Relaxed structures from a DFT study of interstitial H in amorphous In-Si oxide (In:Si = 5:1)

They can include metastable forms and reference structures, such as a clean host or a free molecule. Learned potentials proposed many of the starting structures, and made any amorphous part.

A periodic cell (HIn50O95Si10, charge +1), relaxed in r2SCAN:
156
Lattice="12.6906 0 0 0 12.6906 0 0 0 12.6906" pbc="T T T"
O 6.103 2.223 0.132
O 9.029 6.72 0.063
Si 6.452 10.355 0.078
O 7.502 11.599 0.113
In 3.306 11.929 0.194
In 7.713 3.804 0.349
O 11.771 10.541 0.393
In 10.669 8.169 0.525
O 9.902 3.524 0.621
O 9.109 9.427 0.644
O 3.474 1.249 0.776
O 11.809 6.406 0.792
Si 4.362 6.915 0.838
In 1.937 2.747 0.868
O 0.501 4.29 0.942
In 7.583 7.992 0.921
O 10.227 0.027 1.148
O 3.823 8.413 1.255
Si 2.512 9.333 1.257
In 1.187 6.39 1.414
O 5.878 6.762 1.421
In 12.356 12.456 1.381
O 3.314 5.917 1.605
O 6.464 9.695 1.562
In 11.103 4.591 1.931
O 1.237 8.538 1.907
O 2.652 10.813 1.897
O 0.652 1.495 1.96
O 8.161 1.421 2.146
O 7.134 4.273 2.26
Si 9.243 0.265 2.439
O 5.008 12.264 2.54
In 4.406 1.606 2.618
O 10.695 8.452 2.64
O 2.88 3.331 2.737
O 8.417 7.097 2.716
O 8.523 11.601 3.032
In 12.431 9.409 3.111
O 12.584 11.403 3.126
In 6.536 10.991 3.233
In 6.71 6.038 3.405
O 10.745 5.988 3.514
Si 9.833 7.341 3.494
O 12.143 3.653 3.607
In 3.27 5.291 3.643
O 1.323 6.127 3.616
O 10.25 0.524 3.713
In 7.439 2.726 3.671
In 1.296 2.351 3.819
O 4.842 9.872 3.827
In 3.419 11.473 3.785
O 2.916 0.925 4.111
O 5.596 1.988 4.212
O 9.265 3.546 4.154
O 5.152 4.958 4.292
O 3.653 7.608 4.466
In 10.838 2.26 4.591
O 6.326 7.85 4.657
Si 4.902 8.611 4.825
O 1.908 10.359 4.836
O 9.466 7.978 4.938
O 12.471 8.434 4.936
In 12.499 5.378 4.987
O 0.011 1.188 5.114
In 0.159 11.759 5.142
In 9.141 11.797 5.162
In 1.796 8.018 5.258
O 7.288 10.838 5.319
O 1.466 3.772 5.574
O 7.545 5.742 5.564
O 10.935 10.906 5.633
O 4.197 11.891 5.756
O 8.628 0.971 5.926
In 4.258 1.347 5.852
In 9.175 4.484 6.045
O 7.232 3.133 6.136
In 5.764 4.819 6.343
O 10.944 5.666 6.334
In 7.743 7.723 6.335
In 10.872 8.868 6.265
O 4.823 9.223 6.364
O 10.814 2.911 6.573
O 1.011 6.496 6.564
Si 7.453 1.657 6.825
O 4.041 5.947 6.84
In 5.894 11.188 6.842
O 6.129 0.717 6.917
In 0.635 2.183 6.883
In 2.736 10.75 6.864
O 4.443 3.195 6.971
O 0.86 11.621 7.095
O 2.545 1.335 7.21
O 2.39 8.728 7.218
In 2.239 4.961 7.317
O 9.249 8.528 7.561
In 4.262 7.727 7.918
O 6.397 7.433 7.954
In 10.215 1.64 8.101
O 0.416 3.978 8.148
O 9.036 4.763 8.149
O 11.844 9.394 8.133
O 9.939 12.24 8.088
O 8.1 1.913 8.332
In 11.916 11.57 8.346
O 12.276 1.128 8.367
In 11.105 4.995 8.357
In 0.853 7.924 8.421
O 4.018 11.526 8.378
Si 4.589 3.438 8.594
O 6.848 10.447 8.642
O 5.956 4.306 8.706
In 3.14 0.64 9.03
O 3.2 4.154 9.078
O 11.917 6.786 9.123
O 2.626 6.795 9.312
In 10.319 8.507 9.438
In 8.444 11.754 9.442
O 4.681 2.092 9.504
In 7.833 3.791 9.5
O 10.716 2.982 9.718
In 6.877 8.509 9.671
O 4.683 8.949 9.753
In 0.137 2.815 9.882
O 1.434 9.266 9.928
In 5.151 11.118 10.094
O 8.611 7.41 10.182
O 6.673 12.553 10.222
O 1.549 1.262 10.296
O 9.588 10.271 10.348
O 12.553 11.771 10.363
O 10.304 5.489 10.799
In 2.639 5.253 10.894
In 3.015 8.261 10.912
O 3.831 0.025 10.96
O 0.581 4.465 11.046
O 9.376 0.243 11.216
Si 0.528 0.328 11.171
Si 8.909 6.177 11.223
In 12.22 6.297 11.241
O 8.2 2.647 11.26
O 7.637 5.151 11.25
O 11.536 8.349 11.302
In 0.277 9.956 11.472
In 4.42 2.026 11.636
O 12.195 1.466 11.739
In 10.22 2.189 11.672
O 6.833 9.112 11.755
In 7.363 0.787 11.926
O 4.215 6.73 11.913
O 3.111 3.571 12.027
O 1.513 6.827 11.991
O 4.982 10.813 12.257
In 9.708 11.121 12.349
O 2.267 9.717 12.374
O 1.209 12.325 12.473
H 0.398 4.352 12.626

A periodic cell (HIn50O95Si10, charge +1), relaxed in HSE06:
156
Lattice="12.6906 0 0 0 12.6906 0 0 0 12.6906" pbc="T T T"
O 6.141 2.238 0.078
O 8.988 6.736 0.059
Si 6.452 10.38 0.071
O 7.5 11.618 0.1
In 3.305 11.954 0.191
In 7.73 3.807 0.328
O 11.775 10.573 0.367
In 10.639 8.131 0.506
O 9.912 3.519 0.611
O 9.119 9.425 0.64
O 3.51 1.262 0.804
O 11.811 6.396 0.776
Si 4.356 6.93 0.832
In 1.956 2.75 0.886
O 0.515 4.286 0.918
In 7.571 8.021 0.928
O 10.241 0.015 1.174
Si 2.51 9.346 1.25
O 3.814 8.421 1.252
In 1.183 6.398 1.391
O 5.869 6.784 1.42
In 12.365 12.453 1.385
O 3.309 5.929 1.592
O 6.466 9.725 1.555
In 11.124 4.581 1.902
O 1.236 8.549 1.9
O 2.678 10.821 1.89
O 0.682 1.481 1.96
O 8.17 1.421 2.148
O 7.15 4.282 2.239
Si 9.246 0.266 2.446
O 10.697 8.423 2.62
O 5.014 12.27 2.614
In 4.381 1.591 2.668
O 8.4 7.111 2.719
O 2.868 3.325 2.753
O 8.514 11.612 3.036
In 12.415 9.393 3.088
O 12.578 11.38 3.121
In 6.536 10.986 3.244
In 6.707 6.039 3.394
O 10.729 5.964 3.474
Si 9.83 7.321 3.483
In 7.435 2.728 3.637
O 12.134 3.631 3.586
In 3.261 5.296 3.61
O 1.312 6.095 3.579
O 10.233 0.533 3.73
In 1.292 2.333 3.823
O 4.855 9.86 3.847
In 3.431 11.455 3.809
O 2.923 0.923 4.146
O 5.593 2.027 4.218
O 9.242 3.512 4.184
O 5.134 4.993 4.275
O 3.63 7.623 4.495
In 10.841 2.261 4.594
O 6.314 7.828 4.687
Si 4.899 8.602 4.848
O 9.484 7.946 4.936
O 12.483 8.485 4.937
O 1.918 10.388 4.858
In 12.519 5.346 4.96
O 0.017 1.175 5.111
In 0.137 11.745 5.135
In 9.124 11.809 5.15
In 1.791 8.055 5.29
O 7.281 10.855 5.313
O 1.447 3.756 5.574
O 7.536 5.72 5.574
O 10.906 10.912 5.62
O 4.198 11.883 5.79
In 4.271 1.336 5.875
O 8.623 0.945 5.967
In 9.161 4.453 6.052
O 7.226 3.123 6.157
In 5.747 4.797 6.314
O 10.962 5.601 6.286
In 10.861 8.891 6.252
In 7.747 7.681 6.35
O 4.821 9.218 6.381
O 1.024 6.495 6.546
O 10.804 2.878 6.572
Si 7.452 1.652 6.843
In 5.9 11.175 6.838
O 6.128 0.71 6.93
In 0.647 2.156 6.883
O 4.049 5.936 6.86
In 2.718 10.776 6.89
O 4.444 3.192 6.979
O 0.828 11.61 7.081
O 2.555 1.329 7.225
O 2.381 8.749 7.237
In 2.241 4.956 7.298
O 9.262 8.495 7.544
In 4.26 7.722 7.922
O 6.393 7.454 7.966
In 10.219 1.635 8.11
O 0.428 3.96 8.136
O 9.076 4.753 8.147
O 11.829 9.391 8.129
O 9.959 12.245 8.14
O 8.108 1.921 8.341
In 11.143 4.987 8.3
O 12.281 1.13 8.364
In 0.85 7.922 8.428
O 3.974 11.539 8.419
In 11.924 11.572 8.364
Si 4.596 3.459 8.597
O 6.841 10.449 8.637
O 5.97 4.307 8.703
In 3.154 0.671 9.053
O 3.209 4.182 9.068
O 11.92 6.769 9.106
O 2.629 6.808 9.316
In 10.309 8.505 9.431
O 4.672 2.125 9.521
In 7.847 3.802 9.486
In 8.453 11.729 9.452
O 10.734 2.976 9.716
In 6.854 8.518 9.679
O 4.673 8.959 9.759
In 0.138 2.812 9.873
O 1.408 9.237 9.946
In 5.147 11.132 10.094
O 8.594 7.425 10.181
O 6.691 12.533 10.213
O 1.545 1.266 10.292
O 9.595 10.264 10.357
O 12.587 11.763 10.362
O 10.294 5.517 10.819
In 2.627 5.251 10.886
In 3.007 8.262 10.907
O 3.852 0.067 10.982
O 0.579 4.465 11.025
O 9.381 0.241 11.237
Si 0.534 0.33 11.171
O 8.227 2.658 11.238
O 7.641 5.149 11.24
Si 8.895 6.191 11.219
In 12.215 6.288 11.223
O 11.527 8.337 11.302
In 0.262 9.944 11.473
O 12.188 1.455 11.725
In 4.431 2.054 11.654
In 10.228 2.191 11.657
O 6.826 9.134 11.755
In 7.378 0.796 11.888
O 4.204 6.744 11.912
O 3.099 3.571 12.027
O 1.504 6.811 11.98
O 4.981 10.84 12.254
O 2.255 9.717 12.37
In 9.711 11.124 12.361
O 1.222 12.351 12.478
H 0.417 4.346 12.607

A periodic cell (HIn50O95Si10, charge -1), relaxed in r2SCAN:
156
Lattice="12.6906 0 0 0 12.6906 0 0 0 12.6906" pbc="T T T"
O 6.071 2.323 0.123
O 8.989 6.738 0.051
Si 6.404 10.419 0.072
O 7.51 11.617 0.093
In 3.159 11.983 0.156
In 7.766 3.906 0.293
O 9.984 3.518 0.608
In 10.668 8.191 0.586
O 9.131 9.489 0.55
O 3.382 1.31 0.76
In 1.919 2.966 0.826
O 11.808 6.463 0.783
Si 4.422 6.939 0.83
O 12.069 9.899 0.835
In 7.593 8.054 0.903
O 10.32 12.51 1.043
O 0.599 4.444 1.247
O 4.007 8.474 1.237
Si 2.662 9.341 1.312
In 1.226 6.423 1.391
O 5.944 6.744 1.387
O 3.368 5.988 1.635
O 6.467 9.75 1.556
In 12.374 12.549 1.567
O 8.233 1.361 1.898
O 0.634 1.632 1.909
In 11.273 4.587 1.888
O 2.731 10.848 1.907
O 1.512 8.482 2.075
O 7.188 4.288 2.215
Si 9.295 0.198 2.28
In 4.379 1.673 2.591
O 5.037 12.341 2.569
O 2.941 3.379 2.739
O 8.395 7.118 2.727
O 10.622 8.461 2.711
In 12.454 9.406 2.894
O 8.53 11.612 2.961
In 6.523 11.026 3.211
O 0 11.41 3.183
In 6.716 6.045 3.396
O 10.306 0.544 3.525
In 7.479 2.664 3.501
O 10.731 5.953 3.498
Si 9.82 7.307 3.518
O 12.134 3.64 3.697
In 3.256 5.338 3.67
O 1.336 6.215 3.705
In 1.309 2.42 3.778
O 4.849 9.893 3.826
In 3.439 11.529 3.793
O 2.931 0.982 4.106
O 5.655 2.017 4.161
O 9.235 3.461 4.152
O 5.161 4.98 4.279
O 3.671 7.632 4.495
In 10.842 2.213 4.576
O 6.336 7.864 4.68
Si 4.915 8.636 4.833
O 12.489 8.615 4.87
O 1.997 10.397 4.872
In 12.518 5.387 4.998
O 9.478 7.905 4.988
In 9.149 11.796 5.046
O 0.037 1.182 5.071
In 1.781 8.074 5.222
O 7.301 10.864 5.243
In 0.181 11.721 5.183
O 1.558 3.852 5.522
O 7.559 5.736 5.582
O 10.905 10.96 5.601
O 4.226 11.942 5.744
O 8.694 0.945 5.888
In 4.255 1.373 5.873
In 9.192 4.452 6.034
O 7.302 3.138 6.22
In 10.896 8.939 6.232
In 5.783 4.788 6.322
O 10.952 5.632 6.336
In 7.768 7.715 6.358
O 4.839 9.28 6.362
O 10.834 2.884 6.542
O 1.009 6.561 6.575
Si 7.526 1.637 6.807
In 0.659 2.267 6.803
In 5.913 11.24 6.762
O 6.181 0.738 6.862
O 4.445 3.213 6.944
O 4.135 6.008 6.872
In 2.778 10.759 6.88
O 0.877 11.589 7.097
O 2.519 1.369 7.175
O 2.414 8.742 7.232
In 2.283 5.045 7.304
O 9.282 8.586 7.533
O 6.487 7.657 8.032
In 4.346 7.802 7.96
In 10.335 1.644 8.112
O 0.447 4.021 8.068
O 9.078 4.707 8.148
O 11.859 9.447 8.153
O 12.397 1.193 8.339
O 8.179 1.776 8.341
O 10.108 12.263 8.271
In 11.157 4.996 8.376
In 0.872 7.95 8.447
O 3.895 11.67 8.395
In 12.106 11.594 8.532
Si 4.577 3.412 8.587
O 6.781 10.715 8.575
O 5.979 4.239 8.693
O 3.254 4.251 9.04
In 2.743 0.624 9.088
O 11.925 6.801 9.127
O 2.703 6.884 9.314
In 10.314 8.549 9.408
In 8.344 12.032 9.367
O 4.585 2.062 9.469
In 7.844 3.78 9.487
O 10.829 3.023 9.686
In 7.096 8.833 9.68
O 4.712 9.117 9.748
In 0.291 2.796 9.851
O 1.016 12.262 9.926
O 1.39 9.273 10
H 1.942 2.089 10.068
O 8.633 7.409 10.139
In 5.065 11.304 10.066
O 9.023 10.165 10.187
O 6.587 0.023 10.325
O 10.28 5.46 10.82
O 0.638 4.547 10.897
In 2.629 5.328 10.867
In 3.096 8.346 10.898
O 3.636 0.119 10.979
O 11.668 11.383 11.056
O 9.316 0.321 11.188
O 7.623 5.184 11.213
Si 8.904 6.209 11.2
Si 0.128 12.556 11.238
O 8.237 2.693 11.259
In 12.197 6.248 11.287
O 11.39 8.326 11.26
O 12.25 1.374 11.479
In 4.399 2.056 11.596
In 10.281 2.26 11.606
In 0.298 9.671 11.679
O 6.743 9.136 11.794
O 4.214 6.76 11.912
O 3.18 3.676 12.016
O 1.484 6.957 11.975
In 7.368 0.862 12.056
In 9.633 11.094 12.091
O 4.967 10.977 12.263
O 2.364 9.723 12.428
O 0.966 12.167 12.588

A periodic cell (HIn50O95Si10, charge -1), relaxed in HSE06:
156
Lattice="12.6906 0 0 0 12.6906 0 0 0 12.6906" pbc="T T T"
O 8.973 6.772 0.038
O 6.102 2.328 0.051
Si 6.402 10.443 0.053
O 7.498 11.644 0.073
In 3.156 12.006 0.167
In 7.782 3.895 0.27
O 9.14 9.5 0.54
O 10 3.518 0.593
In 10.664 8.187 0.57
O 3.417 1.326 0.8
O 11.811 6.463 0.762
Si 4.422 6.958 0.822
O 12.089 9.825 0.823
In 1.95 2.988 0.873
In 7.591 8.081 0.898
O 10.339 12.522 1.056
O 0.614 4.46 1.243
O 4.005 8.488 1.231
Si 2.661 9.352 1.304
In 1.223 6.438 1.367
O 5.941 6.77 1.383
O 6.473 9.777 1.538
O 3.367 6.006 1.623
In 12.383 12.595 1.591
O 8.256 1.382 1.903
O 0.68 1.64 1.938
In 11.29 4.593 1.861
O 2.755 10.855 1.905
O 1.523 8.485 2.075
O 7.207 4.298 2.186
Si 9.305 0.216 2.279
O 5.041 12.344 2.639
In 4.363 1.661 2.651
O 8.386 7.131 2.724
O 10.627 8.444 2.7
O 2.942 3.387 2.778
In 12.451 9.397 2.877
O 8.528 11.639 2.955
In 6.533 11.023 3.204
O 12.669 11.4 3.166
In 6.722 6.048 3.378
O 10.307 0.561 3.531
In 7.484 2.671 3.46
O 10.722 5.938 3.459
Si 9.822 7.294 3.505
In 3.266 5.368 3.643
O 12.133 3.632 3.68
O 1.344 6.206 3.709
In 1.319 2.42 3.811
O 4.873 9.886 3.845
In 3.457 11.51 3.819
O 2.948 0.985 4.156
O 5.673 2.054 4.16
O 9.214 3.434 4.186
O 5.159 5.015 4.263
O 3.661 7.645 4.511
In 10.851 2.226 4.575
O 6.334 7.845 4.7
Si 4.92 8.627 4.848
O 12.504 8.653 4.869
O 1.999 10.426 4.883
In 12.534 5.358 4.983
O 9.495 7.876 4.983
In 9.147 11.817 5.027
O 0.044 1.175 5.073
In 1.775 8.077 5.237
O 7.312 10.874 5.218
In 0.167 11.71 5.166
O 1.526 3.828 5.543
O 7.553 5.714 5.597
O 10.886 10.963 5.582
O 4.224 11.926 5.787
O 8.676 0.925 5.905
In 4.254 1.353 5.92
In 9.177 4.422 6.047
In 10.891 8.957 6.213
O 7.292 3.134 6.261
In 5.767 4.771 6.298
O 10.964 5.566 6.3
In 7.776 7.678 6.364
O 4.844 9.268 6.372
O 10.825 2.842 6.545
O 1.018 6.553 6.573
In 5.936 11.214 6.731
Si 7.521 1.629 6.82
In 0.655 2.237 6.819
O 6.179 0.722 6.868
O 4.133 5.989 6.879
In 2.755 10.769 6.901
O 4.452 3.204 6.959
O 0.85 11.585 7.079
O 2.519 1.37 7.212
O 2.404 8.749 7.231
In 2.278 5.032 7.296
O 9.298 8.555 7.511
O 6.484 7.66 8.028
In 4.346 7.789 7.957
In 10.332 1.64 8.13
O 0.447 4.001 8.067
O 11.848 9.448 8.147
O 9.111 4.691 8.152
O 8.184 1.769 8.346
In 11.185 4.992 8.336
O 10.123 12.265 8.294
O 12.394 1.19 8.353
In 0.872 7.949 8.448
O 6.78 10.697 8.545
In 12.11 11.596 8.532
O 3.818 11.661 8.45
Si 4.577 3.422 8.6
O 5.979 4.237 8.714
O 3.252 4.266 9.035
In 2.723 0.635 9.126
O 11.929 6.792 9.103
O 2.71 6.894 9.316
In 8.351 11.992 9.344
In 10.306 8.543 9.393
O 4.566 2.084 9.494
In 7.851 3.793 9.475
O 10.839 3.014 9.694
In 7.078 8.828 9.674
O 4.707 9.117 9.746
In 0.283 2.798 9.858
O 0.992 12.255 9.948
O 1.38 9.252 10.007
H 1.93 2.096 10.101
O 8.619 7.413 10.126
In 5.049 11.301 10.056
O 9.024 10.156 10.178
O 6.597 12.669 10.28
O 10.276 5.482 10.827
O 0.632 4.563 10.868
In 2.613 5.33 10.86
In 3.093 8.349 10.892
O 3.635 0.152 11.009
O 11.664 11.371 11.101
O 9.311 0.315 11.182
O 8.259 2.701 11.231
O 7.636 5.182 11.215
Si 8.9 6.224 11.196
O 11.381 8.314 11.236
In 12.189 6.25 11.268
Si 0.111 12.55 11.263
O 12.233 1.366 11.488
In 4.385 2.083 11.614
In 10.281 2.255 11.599
In 0.286 9.651 11.669
O 6.745 9.161 11.782
O 4.207 6.776 11.911
In 7.361 0.865 11.973
O 3.155 3.684 12.024
O 1.48 6.947 11.962
In 9.619 11.103 12.086
O 4.962 10.996 12.252
O 2.354 9.725 12.423
O 0.958 12.189 12.615

A periodic cell (HIn50O95Si10, charge +1), relaxed in r2SCAN:
156
Lattice="12.6906 0 0 0 12.6906 0 0 0 12.6906" pbc="T T T"
O 9.042 6.707 0.052
Si 6.429 10.317 0.05
O 7.469 11.571 0.089
O 6.027 2.149 0.208
In 1.308 2.808 0.235
In 3.376 11.982 0.274
In 7.777 3.744 0.414
O 11.76 10.544 0.358
In 10.691 8.13 0.516
O 9.986 3.492 0.638
O 3.235 1.345 0.734
O 9.133 9.403 0.664
O 11.831 6.364 0.785
Si 4.384 6.94 0.914
In 7.61 7.985 0.93
O 10.216 0.052 1.117
O 3.839 8.434 1.338
Si 2.498 9.307 1.27
In 12.354 12.424 1.334
In 1.232 6.325 1.447
O 0.679 4.315 1.494
O 5.91 6.79 1.473
O 6.455 9.683 1.545
O 3.374 5.946 1.745
O 0.513 1.571 1.783
In 11.241 4.559 1.944
O 1.235 8.486 1.917
O 2.574 10.803 1.884
H 3.034 3.986 1.993
O 8.167 1.493 2.094
O 7.12 4.282 2.265
O 4.891 12.265 2.33
Si 9.223 0.313 2.394
In 4.393 1.657 2.451
O 10.733 8.434 2.628
O 8.462 7.083 2.722
O 3.09 3.506 2.838
O 8.461 11.662 2.965
In 12.457 9.405 3.103
In 6.481 11.06 3.146
O 12.531 11.407 3.104
In 6.758 6.057 3.427
O 10.796 5.987 3.533
Si 9.878 7.334 3.502
In 1.246 2.47 3.572
O 10.201 0.532 3.698
In 7.406 2.745 3.685
O 12.103 3.642 3.737
In 3.361 11.546 3.735
O 1.371 6.263 3.788
O 4.826 9.956 3.817
In 3.348 5.548 3.9
O 2.874 1.039 3.976
O 5.584 1.897 4.103
O 9.238 3.532 4.175
O 5.23 4.983 4.352
O 3.671 7.702 4.498
In 10.808 2.235 4.625
O 6.343 7.913 4.657
Si 4.934 8.702 4.823
O 1.89 10.4 4.801
O 9.488 8.002 4.933
O 0.045 1.214 5.013
In 12.507 5.395 5.028
O 12.454 8.516 4.969
In 0.128 11.79 5.113
In 9.102 11.815 5.107
In 1.762 8.052 5.282
O 7.231 10.918 5.252
O 1.516 3.818 5.546
O 7.58 5.775 5.588
O 10.898 10.962 5.663
O 4.157 11.964 5.689
In 4.229 1.416 5.764
O 8.637 0.965 5.98
O 7.215 3.135 6.116
In 9.185 4.484 6.053
In 7.762 7.752 6.33
In 10.857 8.912 6.283
In 5.808 4.87 6.41
O 10.932 5.695 6.351
O 4.835 9.3 6.362
O 10.79 2.922 6.588
O 0.995 6.538 6.636
Si 7.435 1.671 6.832
In 0.68 2.193 6.777
O 4.011 5.98 6.769
In 2.733 10.789 6.822
In 5.873 11.254 6.817
O 6.095 0.752 6.892
O 4.465 3.216 6.969
O 0.845 11.624 7.059
O 2.571 1.347 7.191
O 2.397 8.766 7.217
In 2.233 4.974 7.316
O 9.25 8.532 7.586
O 6.384 7.418 7.924
In 4.257 7.759 7.891
In 10.188 1.621 8.083
O 0.4 3.984 8.11
O 9.947 12.233 8.134
O 9.046 4.726 8.17
O 11.847 9.371 8.157
O 12.293 1.142 8.274
O 8.065 1.926 8.345
O 4.044 11.545 8.335
In 11.917 11.56 8.316
In 11.105 5.017 8.351
In 0.868 7.915 8.448
Si 4.601 3.447 8.593
O 6.85 10.437 8.603
O 5.967 4.324 8.705
In 3.2 0.662 9.015
O 3.201 4.159 9.059
O 11.981 6.722 9.199
O 2.67 6.792 9.316
In 8.441 11.709 9.447
O 4.691 2.13 9.544
In 7.843 3.765 9.54
In 10.348 8.466 9.478
In 6.903 8.501 9.642
O 4.699 8.941 9.737
In 0.099 2.736 9.759
O 10.682 2.873 9.76
O 1.472 9.269 9.924
In 5.137 11.1 10.079
O 8.618 7.358 10.162
O 6.667 12.527 10.198
O 1.566 1.23 10.271
O 12.528 11.76 10.335
O 9.556 10.213 10.365
O 10.306 5.434 10.796
In 2.646 5.234 10.879
In 3.047 8.243 10.922
O 3.855 0.028 10.968
Si 0.578 0.26 11.147
O 9.361 0.207 11.218
O 0.61 4.195 11.154
Si 8.917 6.14 11.224
O 8.18 2.606 11.331
O 7.654 5.106 11.274
In 12.238 6.127 11.32
O 11.581 8.284 11.314
In 0.291 9.923 11.466
In 4.339 2.05 11.692
In 10.228 2.112 11.716
O 6.843 9.08 11.739
O 12.291 1.438 11.784
In 7.305 0.76 11.917
O 1.516 6.712 11.975
O 4.217 6.755 11.994
O 3.101 3.64 12.103
O 4.949 10.755 12.234
O 2.247 9.61 12.383
In 9.69 11.095 12.351
O 1.249 12.219 12.423

A periodic cell (HIn50O95Si10, charge +1), relaxed in HSE06:
156
Lattice="12.6906 0 0 0 12.6906 0 0 0 12.6906" pbc="T T T"
O 6.099 2.209 0.11
O 8.995 6.731 0.051
Si 6.44 10.359 0.055
O 7.479 11.606 0.081
In 1.237 2.843 0.201
In 3.356 11.988 0.243
O 11.768 10.573 0.333
In 7.767 3.775 0.361
In 10.658 8.115 0.496
O 9.978 3.495 0.628
O 9.135 9.412 0.655
O 3.351 1.311 0.77
O 11.818 6.382 0.764
Si 4.376 6.946 0.898
In 7.592 8.019 0.939
O 10.23 0.02 1.162
O 3.835 8.437 1.318
Si 2.502 9.319 1.259
In 12.362 12.421 1.341
In 1.213 6.34 1.418
O 0.64 4.343 1.455
O 5.897 6.803 1.465
O 6.466 9.72 1.546
O 3.353 5.958 1.719
O 0.56 1.563 1.756
In 11.226 4.57 1.92
O 1.242 8.499 1.912
O 2.62 10.809 1.872
H 2.968 3.938 1.996
O 8.167 1.449 2.127
O 7.154 4.289 2.24
Si 9.229 0.282 2.425
In 4.358 1.618 2.539
O 4.943 12.266 2.476
O 10.73 8.42 2.613
O 8.443 7.105 2.726
O 3.041 3.507 2.86
O 8.479 11.633 3.003
In 12.444 9.389 3.087
O 12.553 11.385 3.095
In 6.5 11.034 3.195
In 6.763 6.051 3.415
O 10.778 5.973 3.493
Si 9.873 7.325 3.492
In 1.238 2.433 3.575
In 7.408 2.738 3.64
O 10.199 0.525 3.728
O 12.101 3.617 3.702
In 3.342 5.571 3.843
O 1.364 6.258 3.777
O 4.846 9.915 3.842
In 3.391 11.505 3.763
O 2.868 1.022 4.02
O 5.566 1.98 4.133
O 9.22 3.502 4.194
O 5.212 5.021 4.327
O 3.659 7.69 4.531
In 10.811 2.237 4.618
O 6.34 7.882 4.698
O 1.908 10.414 4.821
O 9.505 7.973 4.934
Si 4.935 8.674 4.857
O 0.049 1.196 5.007
In 12.529 5.35 4.999
O 12.469 8.557 4.968
In 0.126 11.77 5.106
In 9.099 11.817 5.128
In 1.756 8.052 5.302
O 7.237 10.919 5.282
O 1.487 3.801 5.551
O 7.571 5.749 5.601
O 10.89 10.962 5.66
O 4.164 11.947 5.722
In 4.242 1.395 5.794
O 8.629 0.941 6.013
O 7.212 3.125 6.134
In 9.172 4.454 6.055
O 10.951 5.635 6.294
In 10.856 8.925 6.27
In 5.787 4.835 6.371
In 7.767 7.708 6.355
O 4.833 9.284 6.387
O 10.776 2.893 6.576
O 1.004 6.53 6.635
Si 7.434 1.666 6.847
In 0.694 2.163 6.768
O 4.029 5.964 6.804
In 2.725 10.792 6.845
In 5.875 11.238 6.831
O 6.096 0.744 6.909
O 4.457 3.21 6.981
O 0.83 11.609 7.05
O 2.58 1.34 7.204
O 2.392 8.768 7.229
In 2.24 4.962 7.29
O 9.27 8.501 7.569
In 4.257 7.748 7.906
O 6.385 7.446 7.95
In 10.191 1.618 8.083
O 0.413 3.97 8.092
O 9.091 4.726 8.163
O 11.837 9.369 8.152
O 9.965 12.238 8.171
O 12.297 1.141 8.257
O 8.076 1.937 8.348
In 11.148 5.018 8.286
In 11.927 11.561 8.323
O 4.024 11.551 8.363
In 0.866 7.906 8.451
Si 4.603 3.466 8.6
O 6.849 10.442 8.616
O 5.977 4.323 8.697
In 3.214 0.682 9.029
O 3.206 4.188 9.053
O 11.98 6.707 9.184
O 2.671 6.804 9.328
In 7.855 3.791 9.513
In 10.335 8.479 9.469
In 8.452 11.698 9.455
O 4.672 2.16 9.563
In 0.109 2.732 9.732
O 10.713 2.87 9.742
In 6.875 8.515 9.662
O 4.686 8.957 9.753
O 1.444 9.243 9.936
In 5.141 11.119 10.085
O 8.604 7.389 10.167
O 6.691 12.518 10.195
O 1.556 1.228 10.255
O 12.545 11.762 10.335
O 9.572 10.229 10.373
O 10.286 5.461 10.823
In 2.627 5.228 10.874
In 3.035 8.243 10.916
O 3.864 0.055 10.969
Si 0.577 0.27 11.144
O 0.586 4.2 11.125
O 9.381 0.228 11.246
Si 8.898 6.166 11.222
O 8.223 2.64 11.281
O 7.642 5.126 11.254
In 12.219 6.132 11.301
O 11.56 8.286 11.304
In 0.271 9.915 11.457
In 4.354 2.064 11.719
In 10.239 2.15 11.685
O 6.835 9.117 11.746
O 12.295 1.453 11.776
In 7.342 0.789 11.876
O 1.498 6.694 11.961
O 4.199 6.753 11.984
O 3.042 3.601 12.083
O 4.961 10.803 12.243
O 2.235 9.614 12.376
In 9.695 11.11 12.362
O 1.253 12.251 12.425
